Computed values

rubidium tantalate (RbTaO3) (R-3, No. 148) was studied in HSE06, where its calculated least direct gap equals 6.04 eV. Within HSE06, K3AcI6 (R-3, No. 148) is found to have a calculated least direct gap of 5.17 eV. CdZrN2 (R-3m) was studied in r2SCAN, where its calculated least direct gap equals 2.65 eV. K2TeSe2 (Cmc2_1, No. 36) was studied in r2SCAN+rVV10, where its calculated least direct gap equals 1.09 eV. InGaHfS5 (P-3m1, No. 164) was studied in HSE06, where its calculated least direct gap equals 1.59 eV. Rb2TlGe3F9 (P3c1) was studied in HSE06, where its calculated least direct gap equals 5.26 eV and its calculated band gap with spin-orbit coupling equals 4.67 eV. MgS2 (Ibam, No. 72) was studied in HSE06, where its calculated least direct gap equals 3.49 eV. 2H-molybdenum disulphide (P6_3/mmc, No. 194) was studied in HSE06, where its calculated least direct gap equals 2.12 eV. Within r2SCAN+rVV10, Rb2(NO2)Br (Amm2, No. 38) is found to have a calculated least direct gap of 3.06 eV. Within PBE, lithium borohydride (LiBH4) (P3m1, No. 156) is found to have a calculated least direct gap of 5.99 eV. TlBa2BiS4 (C2/m) was studied in HSE06, where its calculated least direct gap equals 1.98 eV. Within HSE06, magnesium bromide (MgBr2) (P-3m1, No. 164) is found to have a calculated least direct gap of 5.50 eV. In the lab, it shows a band gap of 8.2 eV.